Calculated properties

With r²SCAN, we obtain for the (13-1) surface of HfPd2Au3 (C2/m) a work function of 4.81 eV.
Calculations on Sr18NiTi8O36 (C2/m) with r²SCAN yield a static permittivity of 44.0.
With r²SCAN, we obtain for VPd3(10-10) (P63/mmc) a surface energy of 1.74 J/m².
With HSE, we obtain for LiHoS2 (Fd-3m) (remark: 4f levels left out) a computed least direct gap of 2.81 eV.